Simulation summary

1. Mg5ZnO6 [C2/m]: hybrid DFT (HSE06) theoretical least direct gap 5.90 eV, density 4.18 g/cm³, energy above competing phases 19 meV/atom
2. Ag2BaS4Si [I222, no. 23]: r2SCAN+rVV10 shear modulus 18 GPa, Young's modulus 49 GPa
3. face-centered cubic Ag: r2SCAN+rVV10 elongation of the equilibrium shape 1, flatness of the equilibrium shape 1, share of the equilibrium shape on its main form of face 46 %, mean surface energy of the equilibrium shape 1.26 J/m², formation energy of a 5 nm particle 0.169 eV per atom, sphericity of the equilibrium shape 0.96 [experimental value: mean surface energy 1.14 J/m² (crystal-vapour)]
4. Al2ReSi6W8 [I4mm, no. 107]: DFT (r2SCAN) formation energy -0.24 eV per atom
5. N2Se2ZnZr2 [R3m, no. 160]: DFT (r2SCAN) net magnetic moment 0.00 μB per atom
6. CaIn2As2 [R-3m]: DFT (r2SCAN) density 5.18 g/cm³, energy above competing phases -51 meV/atom, cohesive energy 3.30 eV/atom
7. spinel Ga2O4Zn [Fd-3m, no. 227]: G0W0 with spin-orbit coupling theoretical band gap 4.98 eV
8. CsHf3N5Zr [P63mc, no. 186]: r2SCAN+rVV10 density 10.03 g/cm³, energy above competing phases 30 meV/atom, cohesive energy 6.82 eV/atom, states at Fermi level 0.06 per eV per atom